ilmenite-type NiMnO3 (ion: Cu, by: interstitial, directions: 1) was studied in a search for hops corrected in HSE06 (with a learned potential, which alone relaxed some or all structures), where its Em (Cu_i, lowest-barrier path, HSE06) equals 2.17 eV. Mg2Ni2Ta2O9 in P-3c1, No. 165 (ion: Cu, by: interstitial, directions: 1) was studied in HSE06 (on a learned potential's structures, which DFT didn't relax again where its forces were small, with any size correction from that potential's own relaxations, and in HSE06's lattice), where its Em (Cu_i, lowest-barrier path, HSE06) equals 1.04 eV. AcBiAl2O6 in Pmc21, No. 26 was studied in HSE06 (on a learned potential's structures, which DFT didn't relax again where its forces were small, with any size correction from that potential's own relaxations, and in HSE06's lattice), where its Em (Cu_i, lowest-barrier path, HSE06) equals 1.74 eV. Mg2Ge3O8 in R-3m, No. 166 was studied in HSE06 (on a learned potential's structures, which DFT didn't relax again where its forces were small, with any size correction from that potential's own relaxations, and in HSE06's lattice) (remark: here with no correction for the supercell's size), where its Em (Cu_i, lowest-barrier path, HSE06) equals 0.85 eV. Sr2SnO4 in Pbam, No. 55 (ion: Cu, by: interstitial, directions: 1) was studied in HSE06 (on a learned potential's structures, which DFT didn't relax again where its forces were small, with any size correction from that potential's own relaxations, and in HSE06's lattice), where its Em (Cu_i, lowest-barrier path, HSE06) equals 0.83 eV. Ni17Ga6O26 in P1 (ion: Cu, by: interstitial, directions: 1) was studied in a search for hops corrected in HSE06 (with a learned potential, which alone relaxed some or all structures), where its Em (Cu_i, lowest-barrier path, HSE06) equals 3.33 eV. NaCa2YO4 in I41/amd, No. 141 (ion: Cu, by: interstitial, directions: 1) was studied in a search for hops corrected in HSE06 (with a learned potential, which alone relaxed some or all structures), where its Em (Cu_i, lowest-barrier path, HSE06) equals 1.99 eV. Mg2ZrO4 in C2/m, No. 12 was studied in a search for hops corrected in HSE06 (with a learned potential, which alone relaxed some or all structures), where its Em (Cu_i, lowest-barrier path, HSE06) equals 0.17 eV.